crystal	system	theory	remark	E_LUMO of the reacted slab vs. vacuum (any gas-phase product removed) [eV]
Si(111), with one H on each top Si atom	reaction Si-H* + GaMe3 → Si-GaMe2* + CH4 (ligand exchange on a hydrogen-ended surface), 1.15 nm² cell	r²SCAN+rVV10	its k-points omit Γ, so the gap may be too wide	-3.39